With HSE06 with spin–orbit coupling, we obtain for holes in palmierite (potassium lead sulfate) a maximum power factor per unit relaxation time (PF/τ) at room temperature of 18 ×10¹⁰ W/(m K² s), a maximum power factor per unit relaxation time (PF/τ) at 600 K of 26 ×10¹⁰ W/(m K² s) and a maximum power factor per unit relaxation time (PF/τ) at 900 K of 28 ×10¹⁰ W/(m K² s).
With r2SCAN with spin–orbit coupling, we obtain for B20 PtGa (remark: The undoped crystal's own electrons and holes change the coefficient by 10 μV/K or more up to 10²¹ per cm³ at 300 K, up to 10²¹ at 600 K and up to 10²¹ at 900 K, and the second set's often at heavier doping and lower temperature too. Those values hang on the overlap, and on giving electrons and holes the same relaxation time. HSE06 gives these bands no gap) an undoped conductivity σ divided by scattering time τ at room temperature of 180 ×10¹⁸ per Ω m s, an undoped conductivity σ divided by scattering time τ at 600 K of 180 ×10¹⁸ per Ω m s and an undoped conductivity σ divided by scattering time τ at 900 K of 180 ×10¹⁸ per Ω m s.
With r2SCAN with spin–orbit coupling, we obtain for holes in half-Heusler DyAuPb (remark: The undoped crystal's own electrons and holes change the coefficient by 10 μV/K or more up to 10²⁰ per cm³ at 300 K, up to 10²⁰ at 600 K and up to 10²⁰ at 900 K, and the second set's often at heavier doping and lower temperature too. Those values, of which some even have their sign reversed, hang on the overlap, and on giving electrons and holes the same relaxation time. r2SCAN can close a real gap. In the DFT code and without spin-orbit coupling, HSE06 gives these bands no gap) a S (300 K, doping 1e+18 cm⁻³) of -39 μV K⁻¹, a S (300 K, doping 1e+19 cm⁻³) of -35 μV K⁻¹, a S (300 K, doping 1e+20 cm⁻³) of 17 μV K⁻¹ and a S (300 K, doping 1e+21 cm⁻³) of 24 μV K⁻¹.
With r²SCAN, we obtain for alpha-TiAu a frequency-pressure slope of the highest phonon mode of 3.0 cm-1/GPa, a −d ln ω_max/d ln V of 1.65, a lowest mode Grüneisen constant from 50 cm-1 upwards of 1.65 and a bulk modulus (K) of 155 GPa.